Computed values

compound & space group & theory & result & observed \\
\hline
cubic Pt$_7$Mg & #225 & the Boltzmann equation for a metal (on r²SCAN's electron-phonon coupling, with PBEsol's spin-orbit correction) & mean free path of electrons at 300 K in r2SCAN, with any correction for spin-orbit coupling 5.4 nm; phonon-limited resistivity at 300 K in r2SCAN, with any correction for spin-orbit coupling 16.64 μΩ cm; resistivity at 300 K of a square wire 8 nm wide in r2SCAN, with any correction for spin-orbit coupling 26.6 μΩ cm; Drude lifetime of the electrons at 300 K 9.1 fs; ratio of the highest to the lowest resistivity by direction in r2SCAN, with any correction for spin-orbit coupling 1.00; phonon-limited resistivity at 300 K along the best direction in r2SCAN, with any correction for spin-orbit coupling 16.64 μΩ cm & - \\
rhombohedral GaRu$_3$Sc$_4$ & #166 & phonons alone in r²SCAN, at 300 K & mean free path of electrons at 300 K in r2SCAN, with any correction for spin-orbit coupling 8.6 nm; phonon-limited resistivity at 300 K 19.44 μΩ cm & - \\
orthorhombic RhYSi & #62 & phonons alone in r²SCAN, at 300 K & mean free path of electrons at 300 K in r2SCAN, with any correction for spin-orbit coupling 4.9 nm; phonon-limited resistivity at 300 K in r2SCAN, with any correction for spin-orbit coupling 51.67 μΩ cm & - \\
tetragonal VScO & #129 & phonons alone in r²SCAN, at 300 K & mean free path of electrons at 300 K in r2SCAN, with any correction for spin-orbit coupling 10.5 nm; phonon-limited resistivity at 300 K 15.34 μΩ cm & - \\
CaPdBN & P4/nmm & phonons alone in r²SCAN, at 300 K & mean free path of electrons at 300 K in r2SCAN, with any correction for spin-orbit coupling 6.8 nm; phonon-limited resistivity at 300 K 130.90 μΩ cm & - \\
Ti3GeN2 & P63/mmc & phonons alone in r²SCAN, at 300 K & mean free path of electrons at 300 K in r2SCAN, with any correction for spin-orbit coupling 3.8 nm; phonon-limited resistivity at 300 K 43.01 μΩ cm & - \\
monoclinic Ga$_4$La$_3$Ge$_4$ & #10 & phonons alone in r²SCAN, at 300 K & mean free path of electrons at 300 K in r2SCAN, with any correction for spin-orbit coupling 13.7 nm; phonon-limited resistivity at 300 K 40.40 μΩ cm & - \\
cubic BeMnTi$_2$ & #225 & phonons alone in r²SCAN, at 300 K & mean free path of electrons at 300 K in r2SCAN, with any correction for spin-orbit coupling 6.3 nm; phonon-limited resistivity at 300 K in r2SCAN, with any correction for spin-orbit coupling 27.56 μΩ cm & - \\
hexagonal Cd$_5$Ba$_3$ & #194 & phonons alone in r²SCAN, at 300 K & mean free path of electrons at 300 K in r2SCAN, with any correction for spin-orbit coupling 2.5 nm; phonon-limited resistivity at 300 K in r2SCAN, with any correction for spin-orbit coupling 88.17 μΩ cm & - \\
tetragonal Pd$_{12}$TaY$_3$ & #123 & the Boltzmann equation for a metal (on r²SCAN's electron-phonon coupling, with PBEsol's spin-orbit correction) & mean free path of electrons at 300 K in r2SCAN, with any correction for spin-orbit coupling 33.6 nm; phonon-limited resistivity at 300 K in r2SCAN, with any correction for spin-orbit coupling 9.19 μΩ cm; resistivity at 300 K of a square wire 8 nm wide in r2SCAN, with any correction for spin-orbit coupling 21.6 μΩ cm; Drude lifetime of the electrons at 300 K in r2SCAN, with any correction for spin-orbit coupling 47.5 fs; ratio of the highest to the lowest resistivity by direction 1.08; phonon-limited resistivity at 300 K along the best direction 8.95 μΩ cm & - \\
YPd2Au4 & I4/mmm & the Boltzmann equation for a metal (on r²SCAN's electron-phonon coupling, with PBEsol's spin-orbit correction) & mean free path of electrons at 300 K in r2SCAN, with any correction for spin-orbit coupling 8.1 nm; phonon-limited resistivity at 300 K in r2SCAN, with any correction for spin-orbit coupling 23.12 μΩ cm; resistivity at 300 K of a square wire 8 nm wide in r2SCAN, with any correction for spin-orbit coupling 36.8 μΩ cm; Drude lifetime of the electrons at 300 K 11.4 fs; ratio of the highest to the lowest resistivity by direction in r2SCAN, with any correction for spin-orbit coupling 2.21; phonon-limited resistivity at 300 K along the best direction in r2SCAN, with any correction for spin-orbit coupling 18.89 μΩ cm & - \\
ThNbSi3 & P63/mmc & the Boltzmann equation for a metal (on r²SCAN's electron-phonon coupling, with PBEsol's spin-orbit correction) & mean free path of electrons at 300 K in r2SCAN, with any correction for spin-orbit coupling 9.4 nm; phonon-limited resistivity at 300 K 30.27 μΩ cm; resistivity at 300 K of a square wire 8 nm wide in r2SCAN, with any correction for spin-orbit coupling 31.5 μΩ cm; Drude lifetime of the electrons at 300 K in r2SCAN, with any correction for spin-orbit coupling 16.7 fs; ratio of the highest to the lowest resistivity by direction in r2SCAN, with any correction for spin-orbit coupling 1.96; phonon-limited resistivity at 300 K along the best direction in r2SCAN, with any correction for spin-orbit coupling 20.41 μΩ cm & - \\
hexagonal PbZr$_2$C & #194 & the Boltzmann equation for a metal (on r²SCAN's electron-phonon coupling, with PBEsol's spin-orbit correction) & mean free path of electrons at 300 K in r2SCAN, with any correction for spin-orbit coupling 7.1 nm; phonon-limited resistivity at 300 K 21.66 μΩ cm; resistivity at 300 K of a square wire 8 nm wide in r2SCAN, with any correction for spin-orbit coupling 25.3 μΩ cm; Drude lifetime of the electrons at 300 K in r2SCAN, with any correction for spin-orbit coupling 10.3 fs; ratio of the highest to the lowest resistivity by direction in r2SCAN, with any correction for spin-orbit coupling 4.75; phonon-limited resistivity at 300 K along the best direction in r2SCAN, with any correction for spin-orbit coupling 15.96 μΩ cm & - \\
ScPdSn & P-62c & the Boltzmann equation for a metal (on r²SCAN's electron-phonon coupling, with PBEsol's spin-orbit correction) & mean free path of electrons at 300 K in r2SCAN, with any correction for spin-orbit coupling 3.5 nm; phonon-limited resistivity at 300 K 124.79 μΩ cm; resistivity at 300 K of a square wire 8 nm wide in r2SCAN, with any correction for spin-orbit coupling 71.0 μΩ cm; Drude lifetime of the electrons at 300 K in r2SCAN, with any correction for spin-orbit coupling 11.0 fs; ratio of the highest to the lowest resistivity by direction in r2SCAN, with any correction for spin-orbit coupling 4.20; phonon-limited resistivity at 300 K along the best direction in r2SCAN, with any correction for spin-orbit coupling 61.40 μΩ cm & - \\
orthorhombic Ti$_3$CBi & #63 & the Boltzmann equation for a metal (on r²SCAN's electron-phonon coupling, with PBEsol's spin-orbit correction) & mean free path of electrons at 300 K in r2SCAN, with any correction for spin-orbit coupling 3.6 nm; phonon-limited resistivity at 300 K in r2SCAN, with any correction for spin-orbit coupling 55.30 μΩ cm; resistivity at 300 K of a square wire 8 nm wide in r2SCAN, with any correction for spin-orbit coupling 38.0 μΩ cm; Drude lifetime of the electrons at 300 K 10.61 fs; ratio of the highest to the lowest resistivity by direction in r2SCAN, with any correction for spin-orbit coupling 5.19; phonon-limited resistivity at 300 K along the best direction in r2SCAN, with any correction for spin-orbit coupling 31.17 μΩ cm & - \\
orthorhombic In$_2$AuNa & #63 & the Boltzmann equation for a metal (on r²SCAN's electron-phonon coupling, with PBEsol's spin-orbit correction) & mean free path of electrons at 300 K in r2SCAN, with any correction for spin-orbit coupling 10.6 nm; phonon-limited resistivity at 300 K in r2SCAN, with any correction for spin-orbit coupling 19.81 μΩ cm; resistivity at 300 K of a square wire 8 nm wide in r2SCAN, with any correction for spin-orbit coupling 37.7 μΩ cm; Drude lifetime of the electrons at 300 K 11.8 fs; ratio of the highest to the lowest resistivity by direction in r2SCAN, with any correction for spin-orbit coupling 2.13; phonon-limited resistivity at 300 K along the best direction in r2SCAN, with any correction for spin-orbit coupling 16.30 μΩ cm & - \\
V8Sn & I4/mmm & the Boltzmann equation for a metal (on r²SCAN's electron-phonon coupling, with PBEsol's spin-orbit correction) & mean free path of electrons at 300 K in r2SCAN, with any correction for spin-orbit coupling 1.7 nm; phonon-limited resistivity at 300 K 82.13 μΩ cm; resistivity at 300 K of a square wire 8 nm wide in r2SCAN, with any correction for spin-orbit coupling 47.3 μΩ cm; Drude lifetime of the electrons at 300 K in r2SCAN, with any correction for spin-orbit coupling 5.2 fs; ratio of the highest to the lowest resistivity by direction in r2SCAN, with any correction for spin-orbit coupling 3.70; phonon-limited resistivity at 300 K along the best direction in r2SCAN, with any correction for spin-orbit coupling 42.18 μΩ cm & - \\
orthorhombic La$_4$As$_3$Se & #65 & phonons alone in r²SCAN, at 300 K & mean free path of electrons at 300 K in r2SCAN, with any correction for spin-orbit coupling 12.9 nm; phonon-limited resistivity at 300 K in r2SCAN, with any correction for spin-orbit coupling 24.22 μΩ cm & - \\
trigonal Nb$_2$CH & #156 & phonons alone in r²SCAN, at 300 K & mean free path of electrons at 300 K in r2SCAN, with any correction for spin-orbit coupling 11.1 nm; phonon-limited resistivity at 300 K in r2SCAN, with any correction for spin-orbit coupling 10.89 μΩ cm & - \\
ScSn2 & I41/amd & the Boltzmann equation for a metal (on r²SCAN's electron-phonon coupling, with PBEsol's spin-orbit correction) & mean free path of electrons at 300 K in r2SCAN, with any correction for spin-orbit coupling 5.8 nm; phonon-limited resistivity at 300 K 33.24 μΩ cm; resistivity at 300 K of a square wire 8 nm wide in r2SCAN, with any correction for spin-orbit coupling 42.3 μΩ cm; Drude lifetime of the electrons at 300 K in r2SCAN, with any correction for spin-orbit coupling 8.3 fs; ratio of the highest to the lowest resistivity by direction in r2SCAN, with any correction for spin-orbit coupling 2.85; phonon-limited resistivity at 300 K along the best direction in r2SCAN, with any correction for spin-orbit coupling 26.05 μΩ cm & - \\
monoclinic YBa$_5$O$_6$ & #12 & phonons alone in r²SCAN, at 300 K & mean free path of electrons at 300 K in r2SCAN, with any correction for spin-orbit coupling 7.5 nm; phonon-limited resistivity at 300 K in r2SCAN, with any correction for spin-orbit coupling 57.87 μΩ cm & - \\
orthorhombic GaTa$_3$Si & #65 & the Boltzmann equation for a metal (on r²SCAN's electron-phonon coupling, with PBEsol's spin-orbit correction) & mean free path of electrons at 300 K in r2SCAN, with any correction for spin-orbit coupling 8.4 nm; phonon-limited resistivity at 300 K in r2SCAN, with any correction for spin-orbit coupling 43.58 μΩ cm; resistivity at 300 K of a square wire 8 nm wide in r2SCAN, with any correction for spin-orbit coupling 75.3 μΩ cm; Drude lifetime of the electrons at 300 K in r2SCAN, with any correction for spin-orbit coupling 17.1 fs; ratio of the highest to the lowest resistivity by direction 1.23; phonon-limited resistivity at 300 K along the best direction 40.16 μΩ cm & - \\
SnNb$_2$C MAX phase & - & the Boltzmann equation for a metal (on r²SCAN's electron-phonon coupling, with PBEsol's spin-orbit correction) & mean free path of electrons at 300 K in r2SCAN, with any correction for spin-orbit coupling 6.8 nm; phonon-limited resistivity at 300 K 18.06 μΩ cm; resistivity at 300 K of a square wire 8 nm wide in r2SCAN, with any correction for spin-orbit coupling 23.7 μΩ cm; Drude lifetime of the electrons at 300 K in r2SCAN, with any correction for spin-orbit coupling 9.2 fs; ratio of the highest to the lowest resistivity by direction in r2SCAN, with any correction for spin-orbit coupling 2.24; phonon-limited resistivity at 300 K along the best direction in r2SCAN, with any correction for spin-orbit coupling 14.73 μΩ cm & resistivity = 57.7 μΩ cm (211 MAX phase, 300 K) \\
cubic Al$_2$Ta$_3$C & #213 & the Boltzmann equation for a metal (on r²SCAN's electron-phonon coupling, with PBEsol's spin-orbit correction) & mean free path of electrons at 300 K in r2SCAN, with any correction for spin-orbit coupling 4.6 nm; phonon-limited resistivity at 300 K in r2SCAN, with any correction for spin-orbit coupling 96.31 μΩ cm; resistivity at 300 K of a square wire 8 nm wide in r2SCAN, with any correction for spin-orbit coupling 152.5 μΩ cm; Drude lifetime of the electrons at 300 K 13.6 fs; ratio of the highest to the lowest resistivity by direction in r2SCAN, with any correction for spin-orbit coupling 1.00; phonon-limited resistivity at 300 K along the best direction in r2SCAN, with any correction for spin-orbit coupling 96.31 μΩ cm & - \\
KBa2Nb3O9 & P-3m1 & phonons alone in r²SCAN, at 300 K & mean free path of electrons at 300 K in r2SCAN, with any correction for spin-orbit coupling 15.4 nm; phonon-limited resistivity at 300 K in r2SCAN, with any correction for spin-orbit coupling 14.35 μΩ cm & - \\
rhombohedral Hf$_3$O & #167 & the Boltzmann equation for a metal (on r²SCAN's electron-phonon coupling, with PBEsol's spin-orbit correction) & mean free path of electrons at 300 K in r2SCAN, with any correction for spin-orbit coupling 7.6 nm; phonon-limited resistivity at 300 K in r2SCAN, with any correction for spin-orbit coupling 52.85 μΩ cm; resistivity at 300 K of a square wire 8 nm wide in r2SCAN, with any correction for spin-orbit coupling 51.9 μΩ cm; Drude lifetime of the electrons at 300 K in r2SCAN, with any correction for spin-orbit coupling 21.9 fs; ratio of the highest to the lowest resistivity by direction 2.39; phonon-limited resistivity at 300 K along the best direction 32.34 μΩ cm & - \\
tetragonal Cu$_6$Ba$_2$P$_5$ & #139 & phonons alone in r²SCAN, at 300 K & mean free path of electrons at 300 K in r2SCAN, with any correction for spin-orbit coupling 5.7 nm; phonon-limited resistivity at 300 K 27.45 μΩ cm & - \\
orthorhombic IrSrBa$_2$ & #71 & the Boltzmann equation for a metal (on r²SCAN's electron-phonon coupling, with PBEsol's spin-orbit correction) & mean free path of electrons at 300 K in r2SCAN, with any correction for spin-orbit coupling 10.1 nm; phonon-limited resistivity at 300 K in r2SCAN, with any correction for spin-orbit coupling 45.49 μΩ cm; resistivity at 300 K of a square wire 8 nm wide in r2SCAN, with any correction for spin-orbit coupling 92.3 μΩ cm; Drude lifetime of the electrons at 300 K in r2SCAN, with any correction for spin-orbit coupling 24.1 fs; ratio of the highest to the lowest resistivity by direction 1.36; phonon-limited resistivity at 300 K along the best direction 40.22 μΩ cm & - \\
Y5Si3 & P63/mcm & phonons alone in r²SCAN, at 300 K & mean free path of electrons at 300 K in r2SCAN, with any correction for spin-orbit coupling 3.6 nm; phonon-limited resistivity at 300 K in r2SCAN, with any correction for spin-orbit coupling 133.95 μΩ cm & - \\
tetragonal W$_7$V & #123 & the Boltzmann equation for a metal (on r²SCAN's electron-phonon coupling, with PBEsol's spin-orbit correction) & mean free path of electrons at 300 K in r2SCAN, with any correction for spin-orbit coupling 23.0 nm; phonon-limited resistivity at 300 K in r2SCAN, with any correction for spin-orbit coupling 6.29 μΩ cm; resistivity at 300 K of a square wire 8 nm wide in r2SCAN, with any correction for spin-orbit coupling 22.2 μΩ cm; Drude lifetime of the electrons at 300 K 23.0 fs; ratio of the highest to the lowest resistivity by direction in r2SCAN, with any correction for spin-orbit coupling 1.03; phonon-limited resistivity at 300 K along the best direction in r2SCAN, with any correction for spin-orbit coupling 6.22 μΩ cm & - \\
tetragonal In$_4$Pd$_2$Sc & #123 & phonons alone in r²SCAN, at 300 K & mean free path of electrons at 300 K in r2SCAN, with any correction for spin-orbit coupling 8.0 nm; phonon-limited resistivity at 300 K in r2SCAN, with any correction for spin-orbit coupling 23.58 μΩ cm & - \\
trigonal Hg$_2$Ti$_4$ON & #164 & the Boltzmann equation for a metal (on r²SCAN's electron-phonon coupling, with PBEsol's spin-orbit correction) & mean free path of electrons at 300 K in r2SCAN, with any correction for spin-orbit coupling 6.5 nm; phonon-limited resistivity at 300 K 33.96 μΩ cm; resistivity at 300 K of a square wire 8 nm wide in r2SCAN, with any correction for spin-orbit coupling 43.5 μΩ cm; Drude lifetime of the electrons at 300 K in r2SCAN, with any correction for spin-orbit coupling 13.6 fs; ratio of the highest to the lowest resistivity by direction in r2SCAN, with any correction for spin-orbit coupling 2.29; phonon-limited resistivity at 300 K along the best direction in r2SCAN, with any correction for spin-orbit coupling 27.58 μΩ cm & - \\